First-principles data

1. (101)-oriented CaTaIr surface (P4/nmm, no. 129), d_slab = 7.5 Å: r2SCAN meta-GGA nearest-neighbor distance averaged over all atoms 2.704 Å, film thickness (nucleus to nucleus) 6.490 Å, min. internuclear distance 2.412 Å
2. Hf2AlB6, thin film exposing the (10-10) face, ~9 Å thick ({11-20} of the parent hexagonal lattice), outermost Hf replaced by Zr: DFT (PBEsol) nearest-neighbor distance averaged over all atoms 1.956 Å, vertical distance between the top and bottom atoms 7.872 Å, distance from a substituent to the closest unsubstituted atom of the slab 2.501 Å
3. (001)-oriented Rh2MoO6 surface (P42/mnm, no. 136), d_slab = 9.0 Å: r2SCAN meta-GGA nearest-neighbor distance averaged over all atoms 1.902 Å, film thickness (nucleus to nucleus) 7.351 Å, min. internuclear distance 1.796 Å
4. InGa4As4Sb (Imm2), (100) surface, 8.3 Å film: HSE06 hybrid DFT nearest-neighbor distance averaged over all atoms 2.489 Å, film thickness (nucleus to nucleus) 6.922 Å, min. internuclear distance 2.425 Å
5. FeNb2S6 (C2/m, no. 12), 2D form, 2L: r2SCAN+rVV10 nearest-neighbor distance averaged over all atoms 2.353 Å, vertical distance between the top and bottom atoms 9.585 Å, avg. interlayer spacing 5.981 Å
6. Ti5In4, (110) film, about 7 Å thick, with Al for the outermost In: DFT (PBEsol) nearest-neighbor distance averaged over all atoms 2.853 Å, vertical distance between the top and bottom atoms 4.766 Å, distance from a substituent to the closest unsubstituted atom of the slab 2.891 Å
7. Hf2ZnC (Cmcm), (001) surface, 6.7 Å film: r2SCAN meta-GGA nearest-neighbor distance averaged over all atoms 2.330 Å, film thickness (nucleus to nucleus) 4.649 Å, min. internuclear distance 2.230 Å
8. (110)-oriented Ti4CuZn surface (P4/mmm, no. 123), d_slab = 4.1 Å: r2SCAN meta-GGA nearest-neighbor distance averaged over all atoms 2.576 Å, film thickness (nucleus to nucleus) 3.306 Å, min. internuclear distance 2.488 Å
9. TiNbVIr, thin film exposing the (110) face, ≈13 Å thick, Ir → Pt substitution at the outermost Ir sites: DFT (PBEsol) nearest-neighbor distance averaged over all atoms 2.602 Å, vertical distance between the top and bottom atoms 11.00 Å, distance from a substituent to the closest unsubstituted atom of the slab 2.635 Å
10. Mn3Fe5 (R-3m), (11-20) surface, 3.6 Å film: DFT (PBEsol) (remark: not the ground state; doubtful) nearest-neighbor distance averaged over all atoms 2.201 Å, film thickness (nucleus to nucleus) 2.199 Å, min. internuclear distance 2.015 Å
11. ordered Hf0.5Zr0.5O2 (I41/a, no. 88): r2SCAN meta-GGA (remark: doubtful: two programs disagree under PBEsol) nearest-neighbor distance averaged over all atoms 2.052 Å, average distance d_avg from Hf to the 4 nearest atoms 2.046 Å, average distance d_avg from Zr to the 4 nearest atoms 2.082 Å
12. TiV5, thin film exposing the (110) face, film thickness ~14 Å, {211}-oriented with respect to the parent cubic axes, Nb in place of the outermost V: DFT (PBEsol) nearest-neighbor distance averaged over all atoms 2.514 Å, vertical distance between the top and bottom atoms 13.39 Å, distance from a substituent to the closest unsubstituted atom of the slab 2.505 Å
13. (11-20)-oriented InAlPSb surface (R3m, no. 160), d_slab = 4.2 Å: r2SCAN meta-GGA nearest-neighbor distance averaged over all atoms 2.488 Å, film thickness (nucleus to nucleus) 3.341 Å, min. internuclear distance 2.286 Å
14. (100)-oriented Zr2AuAg surface (I4/mmm, no. 139), d_slab = 4.2 Å: r2SCAN meta-GGA nearest-neighbor distance averaged over all atoms 2.804 Å, film thickness (nucleus to nucleus) 2.403 Å, min. internuclear distance 2.795 Å
15. (11-20)-oriented RbFeO6I surface (P312, no. 149), d_slab = 10.1 Å: r2SCAN meta-GGA nearest-neighbor distance averaged over all atoms 1.926 Å, film thickness (nucleus to nucleus) 10.44 Å, min. internuclear distance 1.602 Å
16. Hf3Zr2S8Te2 (Cm), sheet, 1 layer: HSE06+D3 nearest-neighbor distance averaged over all atoms 2.574 Å, vertical distance between the top and bottom atoms 4.028 Å, a-axis lattice constant 3.709 Å, cell parameter along the b axis 31.93 Å
17. (100)-oriented Ba4SbBiO surface (I4mm, no. 107), d_slab = 10.4 Å: r2SCAN meta-GGA nearest-neighbor distance averaged over all atoms 2.966 Å, film thickness (nucleus to nucleus) 8.753 Å, min. internuclear distance 2.556 Å
18. CrIr5 (P4/mmm), (110) surface, 5.7 Å film: r2SCAN meta-GGA nearest-neighbor distance averaged over all atoms 2.630 Å, film thickness (nucleus to nucleus) 4.087 Å, min. internuclear distance 2.598 Å
19. ordered NiSe0.5S1.5 (P-3m1, no. 164), 2D form, thickness 1 layer: r2SCAN+D3(BJ) nearest-neighbor distance averaged over all atoms 2.262 Å, vertical distance between the top and bottom atoms 2.732 Å, a-axis lattice constant 6.679 Å
20. (100)-oriented HfO2 surface (Pmn21, no. 31), d_slab = 3.4 Å: HSE06 hybrid DFT nearest-neighbor distance averaged over all atoms 1.965 Å, film thickness (nucleus to nucleus) 1.959 Å, min. internuclear distance 1.945 Å
21. (110)-oriented Sr2Ca2In2N surface (I41/amd, no. 141), d_slab = 9.1 Å: r2SCAN meta-GGA nearest-neighbor distance averaged over all atoms 2.555 Å, film thickness (nucleus to nucleus) 8.118 Å, min. internuclear distance 2.165 Å
22. FeCuO (P4/nmm, no. 129), 2D form, thickness 1 layer: rVV10 (remark: not the ground state) nearest-neighbor distance averaged over all atoms 2.140 Å, vertical distance between the top and bottom atoms 6.421 Å, a-axis lattice constant 2.756 Å
23. RhNi4Cu4 (I4/mmm), (001) surface, 7.0 Å film: DFT (PBEsol) nearest-neighbor distance averaged over all atoms 2.450 Å, film thickness (nucleus to nucleus) 5.246 Å, min. internuclear distance 2.431 Å
24. (110)-oriented full-Heusler TiRu2Ge surface, d_slab = 4.3 Å: r2SCAN meta-GGA nearest-neighbor distance averaged over all atoms 2.478 Å, film thickness (nucleus to nucleus) 2.272 Å, min. internuclear distance 2.446 Å